First-principles data

When SrAl₅Ga (space group No. 99) is calculated with DFT-r2SCAN (remark: doubtful: the cell and its end members may not have kept one structure), the formation energy referenced to the P4/mmm phases of SrGa₆ and SrAl₆ is -30.60 meV atom⁻¹.